1. low-density a-InGaZnO4 model with ρ = 5.24 g·cm⁻³, Zn atom (bonded to 4 O; 3.95 Å from the defect) at an O vacancy holding two H (charge 0; as two H on metals; the missing O was bonded to 2 Ga and 2 Zn; nearest metals Ga at 1.8 Å, Zn at 2.1 Å, Ga at 2.7 Å, Zn at 2.7 Å and Zn at 3.6 Å): LAK on r²SCAN geometries (remark: such values missed their lab check; a learned potential made the glass; includes a lasting rearrangement of the glass) QCC C_Q for Zn-67 -23.7 MHz